{"compound": "the reaction Ir(cod)(Cp)* → Ir(cyclo[CCH2CH2CHCHCH2CH2CH])(Cp)* + H* on Ir(111) precovered with 5.6 NH per nm²", "system": "1.61 nm² cell, cod: 1,5-cyclooctadiene", "method": "rev-vdW-DF2", "remark": "the layer has a lower arrangement that the search missed; the layer rearranges into a higher form than its reference, and a lower one may exist; the search may have missed a lower arrangement of the layer", "C-H bond length in the transition state (breaking bond) [angstrom]": 1.70, "abs(ν_imag) at the TS, rigid slab [cm^-1]": 667, "net atomic Bader charges summed over the adsorbate in the transition state [e]": -0.03, "ΔE_ZPE‡ for the forward reaction [eV]": -0.20}
{"compound": "reaction Rh(cod)(Cp)* → Rh(cyclo[CH2CH2CHCHCH2CHCHCH])(Cp)* + H* on Rh(211) precovered with 11.2 H per nm²", "system": "1.78 nm² cell, cod: 1,5-cyclooctadiene", "method": "rev-vdW-DF2", "remark": "the barrier may be too high, as the path starts above the reactants' lowest state", "C-H bond length in the transition state (breaking bond) [angstrom]": 1.52, "abs(ν_imag) at the TS, rigid slab [cm^-1]": 605, "net atomic Bader charges summed over the adsorbate in the transition state [e]": -0.03, "ΔE_ZPE‡ for the forward reaction [eV]": -0.22}
{"compound": "the reaction Ru(acac)2(CO)2* → Ru(CH3C(O)CHC(CH2)O)(acac)(CO)2* + H* on Ru(10-15) precovered with 1.2 acac per nm²", "system": "1.69 nm² cell, acac: acetylacetonate", "method": "rev-vdW-DF2", "C-H bond length in the transition state (breaking bond) [angstrom]": 1.41, "abs(ν_imag) at the TS, rigid slab [cm^-1]": 813, "net atomic Bader charges summed over the adsorbate in the transition state [e]": -1.55, "ΔE_ZPE‡ for the forward reaction [eV]": -0.13}